## LaScRhSi2 in I-4m2
PBEsol results
elastic constant C33: 189.8 GPa
elastic constant C44: 62.59 GPa
Drude plasma energy (mean over directions): 2.797 eV
Drude plasma energy (in the basal plane): 3.028 eV
Drude plasma energy (along c): 2.265 eV
resistivity times mean free path, ρλ (mean over directions): 22.50 10⁻¹⁶ Ω m²